DFT results

| compound | symmetry | system | functional | remark | result | experiment |
|---|---|---|---|---|---|---|
| NiSbS(001) surface | P213, #198 | 5.9-Å-thick slab | DFT-PBE | - | DOS near EF (about ±0.2 eV) 0.628 states/eV per atom | - |
| manganese gallium germanide MnGaGe | P4/nmm, #129 | (100) surface plane, 7.9-Å-thick slab | DFT (r2SCAN) | - | work function 4.6 eV | - |
| wurtzite MgTe | P63mc | (11-20) surface, 6.8 Å film | DFT (LDA) | doubtful: it includes the strain energy of another functional's geometry | specific surface energy 0.4 J/m² | - |
| magnesium cadmium zinc oxide MgCdZn2O4 | Pm, #6 | - | DFT (LDA) | - | theoretical widest band gap in the vicinity of the Fermi level 0.860 eV; theoretical highest occupied to lowest unoccupied eigenvalue gap 0.860 eV | - |
| Mg5ZnCdSe7 | Imm2 | - | DFT (r2SCAN) | - | average nearest-neighbor distance around Cd (CN = 6) 2.803 Å | - |
| 4H-SiC | P63mc, #186 | aluminum substitutional on silicon (site 1 of 2), site fraction 1/16 | DFT-PBE | - | theoretical widest band gap in the vicinity of the Fermi level 2.053 eV; theoretical highest occupied to lowest unoccupied eigenvalue gap 0.000 eV | undoped SiC (4H, P63mc): band gap = 3.27 eV |
| barium tin lead oxide Ba2SnPbO6 | Fm-3m, #225 | - | DFT-PBEsol | - | cell volume per atom 15 A^3/atom | - |
| LuScSi2O7 | C2, #5 | fluorine substitutional on oxygen (site 4 of 4), site fraction 1/21 | DFT-PBE | - | net μ_spin per cell 0.926 μ_B; maximum spin magnetic moment on a single atom 0.225 μ_B | - |